Computed values

Within DFT-HSE06, MoO5S (P2_1/m) (temperature: 100) is found to have a relative weight of the four-phonon channel in the scattering of phonons that carry heat, from HSE06-based Boltzmann transport at 100 K of 33.6 % and a phonon mean-free-path at a normalised accumulated thermal conductivity of 0.5 at 100 K (Peierls–Boltzmann equation, HSE06) of 98.5 nm.